When GaAs (F-43m) with Mg on 3.7% of the Ga sites (8.1×10²⁰ cm⁻³) (periodic array of neutral dopants, at the undoped r2SCAN lattice, no spin-orbit coupling) is calculated with HSE06 on r²SCAN geometries (remark: not checked against measurements), the shift of the valence band edge on doping (aligned at the host's cores) is 0.097 eV, the spectral weight kept by the valence band edge is 97 %, the share of the valence band edge on Mg is 0.6 %, the shift of the conduction band edge on doping (aligned at the host's cores) is 0.069 eV, the spectral weight kept by the conduction band edge is 94 % and the share of the conduction band edge on Mg is 0.1 %.

We ran TASK on r²SCAN geometries on Si3Ge (P-4m2) with Ga on 2.08% of the Si sites (7.5×10²⁰ cm⁻³) (ordered alloy, periodic array of neutral dopants, site beside 2 Si and 2 Ge, at the undoped r2SCAN lattice, site symmetry mm2, no spin-orbit coupling) (remark: not checked against measurements; another form is close in energy, and other methods may prefer it) and found that its shift of the valence band edge on doping (aligned at the host's cores) is 0.121 eV, its spectral weight kept by the valence band edge is 97 %, its share of the valence band edge on Ga is 3.5 %, its shift of the conduction band edge on doping (aligned at the host's cores) is 0.066 eV, its spectral weight kept by the conduction band edge is 98 % and its share of the conduction band edge on Ga is 1.1 %.